Simulation summary

Q: What does r2SCAN+rVV10//rev-vdW-DF2 give for SiHI2 on Si-terminated tetragonal MoSi2(112) at an initial Si adatom coverage of 16.9 × 10¹⁴ cm⁻² (A = 1.24 nm²) (remark: the same calculation in rev-vdW-DF2 missed its lab check on clean surfaces; the surface itself rearranges; the layer rearranges into a lower form than its reference; the layer has a lower arrangement that the search missed)?
A: The formation energy taking HI(g), SiH4(g) and H2(g) as reference states is -2.85 eV.

Task: estimate the HSE result for the Nb_Mo-V_Se defect pair in a free-standing 2H-MoSe2 monolayer (remark: the defect holds the carrier little better than the perfect sheet does; such values missed their lab check).
Answer: double acceptor level (2-/-) above Ev 2.33 eV, double acceptor level (2-/-) below Ec -0.35 eV and defect level ε(-1/-2) with respect to the vacuum level -3.39 eV

Q: What does r²SCAN give for the coincidence interface of Rh(111) with two sheets of graphene (matched at 13:16 surface cells, rotated by 13.9°, graphene strained by -1.6% and -1.6%) (remark: not checked against measurements; an idealized interface; its electronic or magnetic state is unsure)?
A: The work of separation for cleavage within the Rh, with its interfacial layer left attached is 4.59 J m-2.

Q: What does r2SCAN+rVV10 give for tetragonal (P42/nmc) ZrO2 doped with Mo on 12.5% of the cation sites and charge-compensating vacancies on 6.25% of the cation sites (unstressed, disorder represented by a single Zr26Mo4O64 quasirandom cell) (remark: the tetragonal cell is distorted, and is tetragonal only on average)?
A: The Born effective charge Z* of Mo (average) is 6.14 e, the Born effective charge Z* of Zr (average) is 5.50 e and the Born effective charge Z* of O (average) is -2.62 e.

Q: What does optB88-vdW//rev-vdW-DF2 give for the reaction Me-amd* + O* → CH3NC(CH3)NCH2* + OH* on Ru(10-11) (Me-amd: N,N'-dimethylacetamidinate) (remark: not checked against measurements)?
A: The reaction energy with each species adsorbed separately is 0.30 eV.

Task: estimate the ωB97M-V//r2SCAN+rVV10 with a CCSD(T) cluster correction result for the reaction AlCH3(g) + H* → AlH(CH3)* (insertion in a surface bond) at a surface Si atom at a step's edge on H-terminated 4H-SiC(000-1) with bilayer steps (surface supercell of 2.62 nm²) (remark: not checked against measurements).
Answer: Ea from the adsorbed state 1.44 eV, ETS relative to separated reactants 1.02 eV and energy barrier of the reverse step 2.14 eV

Task: estimate the r²SCAN result for a Ga atom (bonded to 4 O; 3.10 Å from the defect) at interstitial H (charge +1; as a hydroxyl; nearest metals In at 2.6 Å, In at 2.7 Å, Ga at 3.0 Å, Ga at 3.1 Å and Zn at 3.1 Å) in low-density a-InGaZnO4 (ρ = 5.24 g/cm³) (remark: such values missed their lab check; a learned potential made the glass; the sign means little, as η is near 1).
Answer: ⁷¹Ga quadrupolar coupling constant C_Q 23.3 MHz and EFG tensor asymmetry 0.93

Task: estimate the a collision-limit estimate on ωB97M(2)//PBE0-D3(BJ) result for the gas-phase reaction SnH3(OH) → SnH2(OH) + H (remark: not checked against measurements).
Answer: upper-limit estimate of log10(k∞ / s⁻¹) at T = 200 °C -17.8, upper-limit estimate of log10(k∞ / s⁻¹) at T = 300 °C -11.7 and upper-limit estimate of log10(k∞ / s⁻¹) at T = 400 °C -7.5

Task: estimate the ωB97M-V//ωB97X-D3(BJ) result for the gas-phase reaction HfI4 + Si(OH)(OSiH3)3 → Hf(OH)I3 + SiI(OSiH3)3 (second reactant: a molecular model of a lone silanol; surface modeled: silica) (remark: another of the model's groups binds in the highest saddle, which may lie too low).
Answer: Eckart-barrier tunneling enhancement factor at the highest saddle point at 100 °C 1, Eckart-barrier tunneling enhancement factor at the highest saddle point at 200 °C 1, Eckart-barrier tunneling enhancement factor at the highest saddle point at 300 °C 1 and Eckart-barrier tunneling enhancement factor at the highest saddle point at 400 °C 1

Task: estimate the transition-state theory on HSE06-D3(BJ)//r2SCAN+rVV10 result for the reaction O-H* + MoCl5 → O-MoCl4* + HCl at a full inhibitor layer of trimethoxy(propyl)silane (bound by Si(nPr)(OMe)3 + H* → SiC5H13O2* + CH4O; 2.3 per nm²) on hydroxylated m-ZrO2(-111) with 4.5 × 10¹⁴ bridging OH/cm² (1.33 nm² surface unit cell, gas-phase pressure of 10 Pa) (remark: not checked against measurements; a higher saddle may lie on the way; a product has no bond to the surface, and might desorb; a surface atom is drawn up, over an unknown barrier; from a constrained structure, not a true saddle; other bonds change too; with estimated vibrations).
Answer: lg(r_net / s⁻¹) per site, competing pathways excluded, T = 250 °C -23.5, lg(r_net / s⁻¹) per site, competing pathways excluded, T = 400 °C -18.3 and lg(r_net / s⁻¹) per site, competing pathways excluded, T = 550 °C -15.0

Task: estimate the r2SCAN+rVV10 result for an I atom (bonded to Hf, and to 3 W of the surface; one of 2 alike) of intact adsorbed HfI4 on bare (110)-oriented tungsten surface (surface concentration Γ = 0.88 nm⁻²) (remark: partly dissociated, with a bond stretched by over 18%).
Answer: d(I–Hf) 3.20 Å, shortest I–W_surf bond distance 2.89 Å, I-W bond length to surface (max) 2.94 Å and vertical position with respect to the top non-H surface atom prior to adsorption 2.4 Å

Task: estimate the r2SCAN on r2SCAN+rVV10 geometries result for a surface Al atom (bonded to 6 Ni and 4 Al, and to O of the adsorbate; 0.1 Å above the adsorbate-free surface's top heavy atom; one of 2 alike) beside intact adsorbed HCHO on NiAl(110) (clean surface) (surface concentration Γ = 1.08 nm⁻²).
Answer: ground-state q_Bader(Al) 1.78 e and atoms-in-molecules (AIM) charge on Al with the core vacancy present and its charge counted 0.47 e

Task: estimate the r²SCAN result for the peroxide state of self-trapped holes (charge +2) in amorphous In-Ga oxide with cation ratio In:Ga = 1:2 (within a few Å of an O site at EV, original Ga–O bond distances 1.85/1.89/1.92 Å, EF = EC, relative to the defect-free film) (remark: a learned potential made the glass; not checked against measurements, and a related check on crystals missed; one site in one model).
Answer: formation energy in charge state +2 3.15 eV

Task: estimate the ωB97M-V/SMD//B3LYP-D4 result for the aqueous cleavage of the Ge-Ge bond of Ge(GeH3)(SiH3)(OH)-GeH3 (a cluster model of SiGe) by HF2⁻ (3 further explicit waters, etchant at 1 mol/L, direct path with no adduct) (remark: this method missed its lab check).
Answer: Gibbs free energy of the reactant complex relative to the separated reactants at 25 °C 21.9 kJ mol⁻¹, Gibbs energy of the first intermediate relative to the separated reactants (with the bond broken and a new group on the center, 25 °C) 114.6 kJ/mol, free energy of the second transition state (Ge-F bond formation with 3 hydrogen transfers) with respect to the isolated reactants at 25 °C 137.1 kJ mol⁻¹, ΔG(separated reactants → Int2) at 25 °C, with the bond cleaved and a new substituent on the central atom 125.5 kJ mol⁻¹, free energy of the third transition state (2 hydrogen transfers) relative to the isolated reactants at 25 °C 137.2 kJ mol⁻¹ and Gibbs free energy of the product complex relative to the separated reactants at 25 °C 15.0 kJ mol⁻¹

Task: estimate the HSE06 at r2SCAN's lattice result for boron at the silicon position in orthorhombic Si2N2O in Cmc21 (charge -1, C1 symmetry, local vibrational mode: the 2nd highest of 3, mostly of atoms other than the defect's B, in a phonon gap) (remark: its lab check passed, but had no case like this).
Answer: harmonic vibrational frequency 848 cm⁻¹

Task: estimate the PBEsol + Boltzmann transport with a constant mean free path result for KNi2In9 in P6/mmm (r2SCAN structure) (remark: not checked against measurements).
Answer: transverse Lorentz-force magnetoresistance Δρ/ρ (mean over three axes, B × MFP = 100 T nm) 3.2 %, transverse Lorentz-force magnetoresistance Δρ/ρ (mean over three axes, B × MFP = 1000 T nm) 70 %, relative resistivity change from orbital motion in a longitudinal magnetic field, averaged over three axes at Bℓ = 100 T nm 1.3 % and relative resistivity change from orbital motion in a longitudinal magnetic field, averaged over three axes at Bℓ = 1000 T nm 21 %

Task: estimate the r2SCAN+rVV10 result for the etch step (*O)3Si(OH) + H2O(g) → (*O)2Si(OH)2 + *OH (H2O breaking the Si-O back bond) on SiO2 (amorphous, free surface OH: 1.4 nm⁻²) (surface Si with pre-reaction bonds to O of 1.62, 1.64, 1.64 and 1.66 Å, of which the 1.66 Å one breaks, lateral cell area 1.45 nm²) (remark: one patch of a glass that a learned potential made; one site of one small amorphous model; other bonds change too; the surface is metastable, as it has a lower form).
Answer: out-of-plane dipole change per cell with the reaction products still adsorbed (relative to the surface before reaction, positive outwards) 0.08 e Å

Q: What does r²SCAN give for the complex formed by germanium at the aluminum position and a nitrogen self-interstitial in AlN (charge state -2) (remark: such values missed their lab check, which had only other elements)?
A: The initial-state Al 2p core-level shift (CLS) in binding energy vs. pristine bulk, mean over 2 atoms 2.3 Å from the defect centre is -0.73 eV, the initial-state Al 2p core-level shift (CLS) in binding energy vs. pristine bulk, mean over 2 atoms 2.5 Å from the defect centre is -1.27 eV, the initial-state Al 2p core-level binding energy shift relative to the pristine crystal for an atom 3.5 Å from the defect center is -1.48 eV, the initial-state Al 2p core-level binding energy shift relative to the pristine crystal for an atom 3.6 Å from the defect center is -1.00 eV and the initial-state Al 2p core-level binding energy shift relative to the pristine crystal for an atom 3.9 Å from the defect center is -0.32 eV.

Task: estimate the transition-state theory on r2SCAN+rVV10 result for one NO molecule in C96H54 model of a-C:H at 36 at% H (bottleneck of a single cell, C17 ring, center 1.46 Å from nearest unperturbed host atom, min. contact N–H 1.98 Å) (remark: not checked against measurements; the glass is a bond-switching model; the search can miss sites where the gas takes an electron or reacts; may hold only below about 10^5 Pa; a lower path may be missing; uncertain by an order of magnitude or more; a real film may be far more permeable).
Answer: log₁₀[P/(mol m⁻¹ s⁻¹ Pa⁻¹)] (that cell, dilute gas, 25 °C) -40.0

Task: estimate the detailed balance with unit sticking on r2SCAN+rVV10//rev-vdW-DF2 result for Al(C2H5)Cl2 adsorbed on Al-terminated RuAl(100) (remark: the same calculation in rev-vdW-DF2 missed its lab check on binding energies).
Answer: log10 of the thermal desorption rate constant k_des in s⁻¹ at 200 °C -6.6, log10 of the thermal desorption rate constant k_des in s⁻¹ at 300 °C -2.3 and log10 of the thermal desorption rate constant k_des in s⁻¹ at 400 °C 0.6

Task: estimate the scalar-relativistic r2SCAN result for the Cd–Tl pair (neutral atoms, isolated) (screened-to-unscreened ratio of the internuclear potential, for the lowest state found) (remark: not checked against measurements).
Answer: screening function at r = 0.4 Å 0.0610, screening function at r = 0.45 Å 0.0479, screening function at r = 0.5 Å 0.0385, screening function at r = 0.6 Å 0.0259, screening function at r = 0.7 Å 0.0175 and screening function at r = 0.8 Å 0.0119

Task: estimate the CCSD(T)//ωB97X-D3(BJ) result for the gas-phase dipolar dissociation e⁻ + Al(OH2) → H2O⁺ + Al⁻ + e⁻ (remark: not checked against measurements; a structure keeps a stray imaginary mode; the neutral has a lower form).
Answer: thermochemical threshold at 0 K 12.42 eV

Q: What does one-shot HSE06 on r2SCAN+rVV10 orbitals and geometries give for a free-standing Hf0.5Zr0.5O2 slab (parent phase: tetragonal P42/nmc, orientation: (001), cation layers: 6) (indexed on a 3.6 × 3.6 × 5.2 Å cell, Hf and Zr in alternate planes, in-plane lattice relaxed, with areas as cut, bare) (remark: not checked against measurements; the film left that phase as it relaxed, and what it became depends on the search)?
A: The surface excess energy per unit area relative to the parent crystal, averaged over both sides is 0.803 J m-2 and the relative energy with the bulk monoclinic (P21/c) phase set to zero is 339.8 meV per cation.

Q: What does r2SCAN+rVV10//rev-vdW-DF2 give for the reaction H2O* + O* → 2 OH* on N-terminated ε-TaN(10-11) (remark: not checked against measurements)?
A: The reaction energy with each species adsorbed separately is -0.78 eV.